Calculated properties

FeSbSe (P21/c), (100) surface, 11.3 Å film; r²SCAN; IP 4.77 eV
YAsSe(010) slab (Pnma, orthorhombic), 7.7 Å thick film; vdW-DF; IP 4.90 eV